Q: What does r2SCAN+rVV10 give for orthorhombic lithium bismuthate (LiBiO3) in Pccn?
A: The G is 58 GPa and the elastic modulus (E) is 147 GPa.